crystal; system; functional; shortest Sc-Mo distance [Å]; Bader charge of the Sc solute [e]; expansion normal to the boundary, relative to the clean one [Å]
Sc at the Σ13 (431)[-111] symmetric tilt grain boundary in bcc Mo; substituting for Mo, 0.99 solute atoms per nm²; DFT-r2SCAN; 2.80; 1.45; 0.02